Computed values

r²SCAN with HSE06 band edges predicts that interstitial Mg in MgMoO4·H2O (space group P-1) (remark: further charges may be stable) has an emission width at 300 K (hole capture at charge +1) of 0.73 eV.

r2SCAN predicts that Zn_i migration in germanium (Ge) (doubly positive) has a migration barrier (in all three dimensions) of 0.18 eV.